1. Nb$_{4}$Ni$_{5}$Sn$_{5}$ (I$\bar{4}$), (101) slab, spin-unpolarized: DFT-r2SCAN (remark: may be polar) surface energy σ 1.95 J/m2
2. LaPdSb$_{2}$ (P4/nmm), (103) slab: r2SCAN+rVV10 surface energy σ 0.96 J/m2
3. Cu$_{2}$In$_{2}$Te$_{3}$S (C2), (11$\bar{1}$) slab: r2SCAN+rVV10 surface energy σ 0.49 J/m2
4. LaPd$_{2}$In$_{2}$ (P2$_{1}$/m), (102) slab: DFT-r2SCAN surface energy σ 1.01 J/m2
5. Cs2AsCl5 (I4mm), (213) surface: r2SCAN+rVV10 surface energy σ 0.18 J/m2
6. CuSi$_{2}$Sb$_{3}$ (Cc), (101) slab: DFT-r2SCAN surface energy σ 0.59 J/m2
7. CaY$_{2}$O$_{4}$ (Pnma), (100) slab: DFT-r2SCAN surface energy σ 1.11 J/m2
8. ZrCuSiAs-type LaZnAsO (P4/nmm), (103) surface: r2SCAN+rVV10 (remark: may be polar) surface energy σ 1.06 J/m2
9. HoY$_{3}$ (P6$_{3}$/mmc), (10$\bar{1}$1) slab: DFT-r2SCAN surface energy σ 1.13 J/m2
10. Ni7RhSi16 (Fm-3m), (331) surface, no spin: DFT-r2SCAN surface energy σ 1.27 J/m2
11. Sc$_{5}$ZrN$_{4}$ (C2/m), (11$\bar{2}$) slab: DFT-r2SCAN surface energy σ 1.35 J/m2
12. Hf$_{3}$Co$_{2}$Au$_{3}$ (P$\bar{6}$2m), (0001) slab: DFT-r2SCAN surface energy σ 1.92 J/m2
13. CaAgF$_{4}$ (I4/mcm), (111) slab: DFT-r2SCAN surface energy σ 0.63 J/m2
14. ZrWMo (Imma), (100) slab: DFT-r2SCAN surface energy σ 2.94 J/m2
15. LaPd$_{2}$Ge$_{2}$ (I4/mmm), (001) slab: DFT-r2SCAN surface energy σ 1.27 J/m2
16. Nb$_{5}$GaC$_{2}$ (Immm), (103) slab: DFT-r2SCAN surface energy σ 2.23 J/m2
17. TmNiSi$_{2}$ (Cmcm), (131) slab, spin-unpolarized: DFT-r2SCAN surface energy σ 1.47 J/m2
18. monoclinic NbTe2 (C2/m), (20-1) surface: DFT-r2SCAN surface energy σ 0.08 J/m2
19. K$_{2}$SnBi (Pbcm), (230) slab: r2SCAN+rVV10 (remark: perhaps lowered by a distortion) surface energy σ 0.42 J/m2
20. Ag$_{16}$InGa$_{7}$B$_{8}$Se$_{32}$ (I$\bar{4}$), (100) slab: DFT-r2SCAN surface energy σ 0.93 J/m2
21. V$_{2}$IrB$_{2}$ (Pnnm), (110) slab: DFT-PBEsol surface energy σ 3.39 J/m2
22. Ge$_{5}$Te$_{4}$Se (I4/mmm), (001) slab: r2SCAN+rVV10 (remark: perhaps lowered by a distortion) surface energy σ 0.35 J/m2
23. AgCuZnSiTe$_{4}$ (I$\bar{4}$), (110) slab: r2SCAN+rVV10 surface energy σ 0.61 J/m2
24. boron carbide (B$_{13}$C$_{2}$), (01$\bar{1}$5) slab: DFT-r2SCAN surface energy σ 2.75 J/m2
25. LaNd$_{3}$Ga$_{4}$O$_{12}$ (Pm), (021) slab: DFT-r2SCAN surface energy σ 1.42 J/m2
26. Lu2CTe (P63/mmc), (10-11) surface: r2SCAN+rVV10 surface energy σ 1.28 J/m2
27. Ta$_{3}$VCr$_{7}$Al (P3m1), (10$\bar{1}$0) slab, spin-unpolarized: DFT-r2SCAN surface energy σ 3.13 J/m2
28. PrPt$_{2}$Zn$_{4}$ (P4$_{2}$/mnm), (210) slab: DFT-r2SCAN surface energy σ 1.28 J/m2
29. ZrSnS$_{3}$ (Pnma), (101) slab: r2SCAN+rVV10 surface energy σ 0.28 J/m2
30. Ag2Mo2O7 (P-1), (1-12) surface: DFT-r2SCAN surface energy σ 0.39 J/m2
31. CuHg2InSe4 (Cm), (20-1) surface: r2SCAN+rVV10 surface energy σ 0.33 J/m2
32. α-PbO2-type GeO$_{2}$, (001) slab: DFT-r2SCAN surface energy σ 1.53 J/m2